| Compound | Symmetry | Theory | Result |
|---|---|---|---|
| CuInAl | P4/nmm | r²SCAN | energy above the convex hull 61 meV per atom |
| Ca4C3S | P-1 | r²SCAN | energy above the convex hull 112 meV per atom; cohesive energy (E_coh) 4.94 eV per atom; N(EF) 0.03 per eV per atom; unrenormalised electronic heat capacity coefficient 0.48 mJ/(mol K²); volumetric mass density 2.35 g/cc |
| La₂Ce₂C₂Br₅ | #12 | r2SCAN+rVV10 | energy above the convex hull 2 meV per atom |